DFT results

crystal	symmetry	theory	remark	electron effective mass [m₀]
Ga₂CuLiO₄	P6̄m2	DFT-PBEsol	-	0.36
Ga2AlAsSeS2	Cm	DFT-PBEsol	doubtful: the gap is so narrow that the bands may be inverted	0.14